Calculated properties

[DD-r2SCAN] rutile titanium dioxide, Ti-site vacancy, spin-polarized, total moment 0 μB at charge state -2 and 1 μB at charge state -3, not the lowest-energy structure but a metastable one at charge state -3 (remark: one charge is never the lowest (negative U); depends on the cell's size; such values missed their lab check): relaxation energy (charge -2, from the geometry of charge -3) = 0.86 eV, Huang Rhys factor (charge -2, from the geometry of charge -3) = 14, effective phonon energy (charge -2, along the -2/-3 configuration coordinate) = 55 meV, relaxation energy (charge -3, from the geometry of charge -2) = 0.45 eV, Huang Rhys factor (charge -3, from the geometry of charge -2) = 6.7, effective phonon energy (charge -3, along the -2/-3 configuration coordinate) = 47 meV
[HISS] 2H-aluminum nitride, native Al interstitial, spin-polarized, total moment 1 μB at charge state 0 and 0 μB at charge state -1, not the lowest-energy structure but a metastable one at charge state 0 (remark: such values missed their lab check): relaxation energy (charge 0, from the geometry of charge -1) = 1.17 eV, Huang Rhys factor (charge 0, from the geometry of charge -1) = 35, effective phonon energy (charge 0, along the 0/-1 configuration coordinate) = 29 meV, relaxation energy (charge -1, from the geometry of charge 0) = 0.97 eV, Huang Rhys factor (charge -1, from the geometry of charge 0) = 29, effective phonon energy (charge -1, along the 0/-1 configuration coordinate) = 29 meV
[hybrid DFT (HSE06)] rutile tin dioxide, O-site vacancy, total magnetic moment 1 μB for q = +1 and 0 μB for q = 0 (remark: from an extrapolated curve; such values missed their lab check): relaxation energy (charge 0, from the geometry of charge +1) = 0.71 eV, Huang Rhys factor (charge 0, from the geometry of charge +1) = 25
[DD-r2SCAN] α-quartz silica, P-vacancy pair (P_Si–V_Si), spin-polarized, total moment 1 μB at charge state -2 and 0 μB at charge state -3, not the lowest-energy structure but a metastable one at charge state -2 (remark: one charge is never the lowest (negative U); an unsure charge correction; such values missed their lab check): relaxation energy (charge -2, from the geometry of charge -3) = 1.45 eV, Huang Rhys factor (charge -2, from the geometry of charge -3) = 48, effective phonon energy (charge -2, along the -2/-3 configuration coordinate) = 25 meV, relaxation energy (charge -3, from the geometry of charge -2) = 1.47 eV, Huang Rhys factor (charge -3, from the geometry of charge -2) = 46, effective phonon energy (charge -3, along the -2/-3 configuration coordinate) = 26 meV